{"compound": "bare amorphous InGaZnO4", "system": "N atom (bonded to 2 C and Si, and to Zn of the surface) of intact adsorbed SiMe3(NMe2), coverage 0.86 per nm²", "method": "r2SCAN on r2SCAN+rVV10 geometries", "remark": "one small patch, and a learned potential made the glass", "ground-state partial charge on N from Bader analysis [e]": -1.46, "QTAIM charge of N in the presence of the core hole, including the hole's charge [e]": -1.30, "number of electrons gained by the adsorbate on core-hole formation from Bader analysis, which overestimates the charge transfer": 0.21}
{"compound": "dried amorphous SiO2 surface with strained, exposed Si and a free OH density of 1.4 nm⁻²", "system": "N atom (bonded to 2 C and Si, and to Si of the surface) of intact adsorbed trimethyl(pyrrolidino)silane, surface coverage 0.69 nm⁻²", "method": "r2SCAN on r2SCAN+rVV10 geometries", "remark": "one small patch, and a learned potential made the glass; the surface is metastable, as it has a lower form", "ground-state partial charge on N from Bader analysis [e]": -1.56, "QTAIM charge of N in the presence of the core hole, including the hole's charge [e]": -1.35, "number of electrons gained by the adsorbate on core-hole formation from Bader analysis, which overestimates the charge transfer": 0.14}
{"compound": "β-Si3N4", "space_group": "P63/m", "system": "Ge on Si's site next to interstitial H, charge +1, atom: N with 1 H at 1.08 Å, 2 Si at 1.81 to 1.82 Å and 1 Ge at 1.92 Å, 1.1 Å from the defect", "method": "r²SCAN", "ground-state q_Bader(N) [e]": -1.95, "Bader charge difference Δq of N (defective minus pristine crystal) [e]": 0.38}
{"compound": "bare Rh(111) slab", "system": "N atom (bonded to O, and to 3 Rh of the surface) of intact adsorbed NO, surface coverage 1.01 nm⁻²", "method": "r2SCAN on r2SCAN+rVV10 geometries", "ground-state partial charge on N from Bader analysis [e]": -0.04, "QTAIM charge of N in the presence of the core hole, including the hole's charge [e]": -0.41, "number of electrons gained by the adsorbate on core-hole formation from Bader analysis, which overestimates the charge transfer": 1.09}
{"compound": "Ru(0001), with a quarter layer of O in hcp hollows (2×2)", "system": "N atom (in C6H18N3Sn; bonded to 2 C and Sn, and to Ru of the surface) of reacted Sn(NMe2)4 (split into C6H18N3Sn (on Ru) and C2H6N (on Ru)), coverage 0.99 per nm²", "method": "r2SCAN on r2SCAN+rVV10 geometries", "remark": "other products may be lower", "ground-state partial charge on N from Bader analysis [e]": -1.16, "QTAIM charge of N in the presence of the core hole, including the hole's charge [e]": -1.16, "number of electrons gained by the adsorbate on core-hole formation from Bader analysis, which overestimates the charge transfer": 0.70}
{"compound": "(10-10) surface of AlN with one NH2 group bound to each outermost aluminum atom and one hydrogen atom to each outermost nitrogen atom", "system": "surface N atom (bonded to 2 H and Al, and to Hf of the adsorbate; 0.1 Å above the adsorbate-free surface's top heavy atom; one of 2 alike) beside intact adsorbed HfCl4, surface coverage 1.08 nm⁻²", "method": "r2SCAN on r2SCAN+rVV10 geometries", "ground-state partial charge on N from Bader analysis [e]": -1.57, "QTAIM charge of N in the presence of the core hole, including the hole's charge [e]": -1.40}
{"compound": "wurtzite gallium mononitride", "system": "O–Mg complex (O(N)–Mg(Ga)), charge 0, atom: N with 3 Ga at 1.91 to 1.92 Å and 1 Mg at 2.01 Å, 2.0 Å from the defect", "method": "r²SCAN", "ground-state q_Bader(N) [e]": -1.73, "Bader charge difference Δq of N (defective minus pristine crystal) [e]": -0.12}